{"formula": "Y₂Sc₃N₅", "sg": "I4/mmm", "case": "(110) surface, 9.3 Å film", "xc": "PBEsol", "electron work function [eV]": 3.25}
{"formula": "TiMoN₂", "sg": "P-3m1", "case": "(10-10) surface, 9.8 Å film", "xc": "PBE", "electron work function [eV]": 4.16}
{"formula": "Nb₂Mn", "sg": "P-3m1", "case": "(0001) surface, 5.7 Å film", "xc": "LDA", "remark": "doubtful", "electron work function [eV]": 3.76}
{"formula": "ordered Hf₀.₅Ti₀.₅Si", "case": "(010)-oriented film, about 10 Å thick (on the ordered crystal's own axes)", "xc": "RPBE", "electron work function [eV]": 3.55}
{"formula": "titanium", "case": "(001)-oriented film, about 12 Å thick, with Sb for the outermost Ti", "xc": "PBE", "electron work function [eV]": 4.14}
{"formula": "TaSiC₂", "sg": "P6₃mc", "case": "(11-20) surface, 6.4 Å film", "xc": "PBEsol", "electron work function [eV]": 4.02}
{"formula": "H-phase Ti₂AlC", "case": "(11-20) surface, 6.1 Å film", "xc": "PBEsol", "electron work function [eV]": 3.39}
{"formula": "LaNiBN", "sg": "P4/nmm", "case": "(100) surface, 7.4 Å film", "xc": "r2SCAN", "electron work function [eV]": 2.93}
{"formula": "HfW₂TiO₈", "sg": "Cmmm", "case": "(010) surface, 10.3 Å film", "xc": "PBE", "electron work function [eV]": 4.65}
{"formula": "MnP-type chromium phosphide", "sg": "Pnma", "case": "(001) surface, 5.9 Å film", "xc": "r2SCAN", "remark": "doubtful", "electron work function [eV]": 4.86}
{"formula": "CrMnAlSb", "sg": "P2₁", "case": "(001) surface, 5.0 Å film", "xc": "optB88-vdW", "electron work function [eV]": 4.16}
{"formula": "ordered PdGe₀.₅Si₀.₅", "sg": "Pmn2₁", "case": "(100) surface, 5.2 Å film", "xc": "PBE", "electron work function [eV]": 4.38}
{"formula": "ordered Ta₀.₅Nb₀.₅P", "sg": "Imm2", "case": "(100) surface, 8.3 Å film", "xc": "PBEsol", "electron work function [eV]": 4.67}
{"formula": "MnVBi₂", "sg": "P-3m1", "case": "(11-20) surface, 6.3 Å film", "xc": "PBE", "electron work function [eV]": 4.24}
{"formula": "CaNi₂Si₂", "sg": "I4/mmm", "case": "(100) surface, 6.0 Å film", "xc": "PBE", "electron work function [eV]": 3.87}
{"formula": "ordered MnS₀.₅Te₀.₅", "sg": "R3m", "case": "(11-20) surface, 8.3 Å film", "xc": "PBEsol", "remark": "doubtful", "electron work function [eV]": 4.68}